Task: estimate the r2SCAN+rVV10 result for a surface Ti atom (bonded to H and 5 N; 0.1 Å above the adsorbate-free surface's top heavy atom) beside the adsorbed product of the step MeOH → OMe* + H* (MeOH dissociates at a bond to H) on clean TiN(100) slab (adsorption density 0.86 nm⁻²) (remark: the program warned about the relaxation's electronic state; the product may have lower forms).
Answer: titanium–hydrogen bond length 1.76 angstrom, d$_{min}$(Ti–N) 2.11 angstrom and d$_{max}$(Ti–N) 2.23 angstrom